Simulation summary

Compound; Method; Remark; log10(k_d/s⁻¹) for desorption at 200 °C; log10(k_d/s⁻¹) for desorption at 300 °C; log10(k_d/s⁻¹) for desorption at 400 °C
MoOCl4 on Mo(321); detailed balance with unit sticking on RPBE//rev-vdW-DF2; the same calculation in rev-vdW-DF2 missed its lab check on binding energies; -31.1; -22.6; -16.7